With r²SCAN, we obtain for Y$_2$Mo$_2$O$_7$ in Fd$\bar{3}$m, #227 a photon-energy span of the optically clear window above the lowest-lying plasmon mode of 0.00 eV, a width of the photon-energy range with indefinite permittivity of 0.00 eV, a chroma of 9, a lightness L* of 40, a CIELAB a* of -2 and a b* of -8.9.